Simulation summary

When CsKAl2Te4 (space group C2) is calculated with MS2 (remark: doubtful: it includes the strain energy of another functional's geometry), the alloy formation enthalpy from the C2/c parent compounds CsAlTe2 and KAlTe2 is 16.41 meV atom⁻¹.